Calculated properties

We ran DFT (PBEsol) on Al2Ga2Lu [I4/mmm] (remark: without LO-TO splitting) and found that its top zone-centre optical mode is 314 cm⁻¹. When Hg3TeSe2 [Cmc21] (-2% uniaxial strain along [001]) is calculated with DFT (PBEsol), the strain energy per atom is 2.262 meV per atom and the tension-positive uniaxial stress is -1.159 GPa. When BeCd3SSe3 [P3m1] is calculated with DFT (PBEsol), the single-crystal elastic constant C44 is 13.96 GPa, the Voigt–Reuss–Hill shear modulus is 9.20 GPa, the Hill Young's modulus E_H is 26.17 GPa and the Poisson's ratio (Voigt–Reuss–Hill average) is 0.422. When Ni3CoMn2 [Cmmm] is calculated with PBEsol+SOC, the calculated VBM–CBM gap is 0.0 eV.